DFT results

In experiments on ZrCaO3 (Pnma), the Young's modulus is 180 GPa (ceramic). At the MACE-MPA-0+D3(BJ) (machine-learned potential) level, ZrCaO3 (space group R3c) shows an arithmetic mean of the Voigt and Reuss shear moduli of 65.53 GPa, a VRH-averaged elastic modulus E of 170.5 GPa, a C11 of 259.3 GPa, a C12 of 120.4 GPa, a C13 of 96.34 GPa and a C33 of 174.4 GPa. According to r²SCAN+SOC, Sc6GeS5 (space group C2/m) (remark: doubtful: it includes the strain energy of another functional's geometry) has a ΔHf of -1.97 eV/atom. According to PBEsol, the Ag_Mg defect in Pt2YMg4 (space group P42/mnm) (1 of 32 replaced) has an energy of substitution of 0.20 eV. According to r²SCAN+rVV10, a neutral O interstitial in HfTe2 (space group P63mc) (24-atom cell) has an electronic density of states near the Fermi level (within about 0.4 eV) of 0.130 states/eV per atom. At the r²SCAN level, Mo2N3 (space group Cm) shows a unit-cell edge length a of 4.990 Å, a b lattice parameter of 8.588 Å and a c lattice constant of 5.315 Å. According to HSE06, the Ru_Ge defect in thortveitite-type Sc2Ge2O7 (space group C2/m) (1 of 6 replaced) has a unit-cell edge length a of 6.526 Å, a b lattice parameter of 8.754 Å, a c lattice constant of 4.958 Å, an average distance from the dopant site to its 4 nearest neighbors of 1.864 Å and a per-atom volume change ΔV/V0 of 0.948 %. According to r²SCAN, a (101)-oriented film of Ra2TeH2 (~8 Å thick, indexed on the ordered crystal's axes) has an ionisation energy of 2.70 eV. At the PBEsol level, the (100) surface plane of VSiSb (space group P4/nmm) (5.3 Å thick) shows an electron work function of 4.52 eV.